Computed values

## NaLiCl2 (sodium lithium chloride) (P3m1)
r²SCAN results
magnetic moment per atom: 0.0 μB/atom

## La2ZrSe5 (Pnma), (001) surface
r2SCAN+rVV10 results
γ_surf: 0.7 J/m2

## Ca3YO4 (calcium yttrium oxide) (R-3m)
r²SCAN results
E_form: -3.2 eV per atom

## Zr2OsPtSb2 (zirconium osmium platinum antimonide) (P21/m)
r²SCAN results
E_form: -0.6 eV per atom